* Cd1 Mg2 Se2 Te1 (space group Cmc2₁, #36): r²SCAN+rVV10 and r²SCAN maximum thickness-shear electromechanical coupling coefficient k² 3.4 %, highest transverse thin-film piezoelectric coefficient e31,f 0.30 C/m2, maximum thin-film energy harvesting figure of merit 1.3 GPa
* B1 Be2 F2 K1 O3 (space group R32, #155): DFT-r2SCAN maximum thickness-shear electromechanical coupling coefficient k² 0.0 %, highest transverse thin-film piezoelectric coefficient e31,f 0.04 C/m2, maximum thin-film energy harvesting figure of merit 0.04 GPa
* LiCl (space group P63mc): DFT-r2SCAN maximum thickness-shear electromechanical coupling coefficient k² 12.6 %, highest transverse thin-film piezoelectric coefficient e31,f 0.36 C/m2, maximum thin-film energy harvesting figure of merit 2.9 GPa
* melilite-type Sr₂ZnGe₂O₇: DFT-r2SCAN maximum thickness-shear electromechanical coupling coefficient k² 0.5 %, highest transverse thin-film piezoelectric coefficient e31,f 0.15 C/m2, maximum thin-film energy harvesting figure of merit 0.3 GPa